Computed values

compound; symmetry; functional; result
Mg6IrRh2Cu3; No. 12; PBEsol; density of electronic states g(E) within roughly 0.4 eV on either side of the Fermi level 0.337 states/eV per atom
Sr2Zn2In2CdGa3; No. 5; OFR2; "density of electronic states g(E) within roughly 0.4 eV on either side of the Fermi level 0.331 states/eV per atom; mixing energy relative to SrZnInGa2 and SrZnInCd2 in the Imm2 structure 15.12 meV/atom"